DFT results

- La₂Rh₄ZnGe₃ [P4̄m2], neutral La-site vacancy, supercell size: 30 atoms: r²SCAN avg. 1NN radial relaxation around the defect (+ outward, − inward) -0.035 Å, maximum host-atom displacement 0.180 Å
- rock-salt potassium bromide, neutral Br-site vacancy, supercell size: 54 atoms: r²SCAN avg. 1NN radial relaxation around the defect (+ outward, − inward) -0.001 Å, maximum host-atom displacement 0.003 Å
- Fe4Co5Ni7 [P2/m], neutral Fe vacancy (site 4 of 4), 32-atom cell: r²SCAN avg. 1NN radial relaxation around the defect (+ outward, − inward) -0.044 Å, maximum host-atom displacement 0.077 Å
- Fr₂TlTaO₄ [Imm2], neutral Tl-site vacancy, supercell size: 32 atoms: HSE06 avg. 1NN radial relaxation around the defect (+ outward, − inward) 0.284 Å, maximum host-atom displacement 0.985 Å
- Ba₃SSe₂ [C2/c], neutral Ba-site vacancy (site 2 of 2), supercell size: 36 atoms: r²SCAN avg. 1NN radial relaxation around the defect (+ outward, − inward) 0.172 Å, maximum host-atom displacement 0.280 Å
- CaYPt₄In₂ [P6̄m2], neutral In-on-Y antisite, supercell size: 32 atoms: r²SCAN avg. 1NN radial relaxation around the defect (+ outward, − inward) -0.050 Å, maximum host-atom displacement 0.056 Å
- HgZnC4N4Se4 [P1], neutral C vacancy, 28-atom cell: HSE06 avg. 1NN radial relaxation around the defect (+ outward, − inward) -0.293 Å, maximum host-atom displacement 1.012 Å
- Zr₅C₄N [C2/m], neutral Zr-site vacancy (site 1 of 3), supercell size: 30 atoms: r²SCAN avg. 1NN radial relaxation around the defect (+ outward, − inward) 0.148 Å, maximum host-atom displacement 0.150 Å